Simulation summary

With DFT-r2SCAN, we obtain for magnesium metatitanate in R-3c, no. 167 (remark: doubtful) an electron effective mass of 1.00 electron masses.

Calculations on MgCd2ZnTe4 in Pmm2 with DFT-r2SCAN yield an electron effective mass of 0.13 electron masses.

Calculations on In3GaS4 in Cm with rev-vdW-DF2 yield an electron effective mass of 0.13 electron masses.

With DFT-r2SCAN, we obtain for Al2TeSe2 in P1 (on the lattice of Ga2TeSe2) (remark: doubtful) an electron effective mass of 0.40 electron masses.

With DFT-r2SCAN, we obtain for sodium pyrosilicate in P2/c, no. 13 an electron effective mass of 0.49 electron masses.

Calculations on C22H32S4 in P-1, no. 2 with SCC-DFTB+LJ (tight binding) (remark: doubtful) yield an electron effective mass of 3.09 electron masses.

Calculations on Cu2ZnZrSe4 in I-42m with SCAN+rVV10 yield an electron effective mass of 0.62 electron masses.

Calculations on SrNiSO6 in P312 with revTPSS yield an electron effective mass of 2.78 electron masses.

With HSE06+D3, we obtain for C6H6S6 in P21/c, no. 14 ([010] axis strained uniaxially by +0.8%) an electron effective mass of 1.52 electron masses.

With HLE17, we obtain for As2 S2 Se1 in R3m, no. 160 an electron effective mass of 0.23 electron masses.

With DFT-HSE06, we obtain for ZnTiO3 in I4/mcm an electron effective mass of 0.33 electron masses.

With N12, we obtain for BaP2O6 in C2/c an electron effective mass of 0.59 electron masses.

Calculations on Bi1 O6 Sb1 Sr2 in C2/m, no. 12 with DFT (LDA) yield an electron effective mass of 0.45 electron masses.

With PBEsol+D3(BJ), we obtain for C5H10CdN4O4S2 in P212121, no. 19 an electron effective mass of 3.06 electron masses.

With DFT-PBEsol, we obtain for Pb1 S4 Sr3 in P4/mmm, no. 123 (using the Sr3CaS4 cell parameters) an electron effective mass of 0.20 electron masses.

With mBJ, we obtain for Al1 O8 Rb1 Se2 in P-3m1, no. 164 an electron effective mass of 0.61 electron masses.